First-principles data

Within PBEsol+DMFT, FeB2 (R-3m) is found to have a largest lasting moment of a d shell in the paramagnet of 0.275 μB, a largest instantaneous moment of a d shell of 1.701 μB and a mass enhancement of the quasiparticles of 1.356.
Within SG4, Tl2SiS3 (C2/m) (remark: doubtful) is found to have a mean electron effective mass of 0.46 electron masses.
NbFeSr2O6 (C2/m) ([010] axis strained uniaxially by -1.2%) was studied in DFT-PBEsol (remark: not the ground state), where its net magnetic moment equals 0.48 μB per atom.
Within rev-vdW-DF2, NbTaS4 (Pm) is found to have a density of states within about 0.4 eV of the Fermi level of 0.666 states/eV per atom.
Within MACE-MPA-0 (machine-learned potential), PdY2Si (P21/m) is found to have a shear modulus (Hill average) of 30.72 GPa, a Young's modulus (Hill average) of 81.20 GPa, a Poisson's ratio (Hill average) of 0.322, a longitudinal speed of sound in a polycrystal of 4.517 km/s, a transverse speed of sound in a polycrystal of 2.316 km/s and an elastic Debye temperature of 273.0 K.
double perovskite MoZnBa2O6 was studied in HSE12s, where its volume equals 13.1 Å³ per atom.
Within MACE-MPA-0 (machine-learned potential), ReNb2S3Se3 (Cm) (remark: doubtful: it includes the strain energy of another functional's geometry) is found to have a formation energy of -0.75 eV per atom.
Within r2SCAN+rVV10, Ta2Sn2S7Se (P3m1) is found to have an elastic constant C33 of 36.00 GPa, an elastic constant C44 of 11.23 GPa and a Poisson's ratio (Hill average) of 0.235.
D022 VAl3 (I4/mmm) was studied in DFT-HSE06, where its volume equals 14.4 Å³ per atom.
Sc2YO3 (P-3m1) was studied in DFT-PBEsol, where its formation energy equals -3.03 eV per atom.
Within r2SCAN+D3(BJ)-ATM+SOC, C12H6Te6 (C2/c) is found to have a volume of 18.0 Å³ per atom.
Chevrel-phase Mo6NpSe8 (under biaxial strain of +1.5% in the (0001) plane) was studied in MACE-MPA-0 (machine-learned potential), where its volume equals 21.2 Å³ per atom.